- β-Ga2O3 (space group C2/m), Zn on Ga's site next to interstitial Li, in its lowest form at each charge: HSE06 (remark: the supercell may bias an open shell's anisotropy; a charge isn't stable at this strain; not checked against measurements) E_form(ε_biax = -2%) − E_form(ε_biax = 0), (001) plane, q = +1, E_F = E_V 508 meV
- rhombohedral AlLaO₃, Cr_Al center, most stable geometry for each charge state: HSE06 (remark: rough, as the host's stress is far from linear; the supercell may bias an open shell's anisotropy; it may have changed its form; not checked against measurements) E_form(ε_biax = -2%) − E_form(ε_biax = 0), (001) plane, q = +2, E_F = E_V 99 meV